DFT results

Compound  Space group  Theory  Result
SmNiSi3  Cmmm  r2SCAN meta-GGA  principal EFG component V$_{zz}$ at the Ni site -2.97 ×10²¹ V/m²; Ni-site field-gradient asymmetry parameter 0.23; magnitude of the Ni quadrupole coupling constant 11.6 MHz; highest zero-field quadrupole resonance frequency of the Ni nuclei 5.87 MHz
Sc$_4$MgRh$_3$  P4/mmm  r2SCAN meta-GGA  principal EFG component V$_{zz}$ at the Sc site 1.01 ×10²¹ V/m²; Sc-site field-gradient asymmetry parameter 0.64; magnitude of the Sc quadrupole coupling constant 5.39 MHz; highest zero-field quadrupole resonance frequency of the Sc nuclei 1.10 MHz; principal EFG component V$_{zz}$ at the Mg site 0.16 ×10²¹ V/m²; Mg-site field-gradient asymmetry parameter 0.00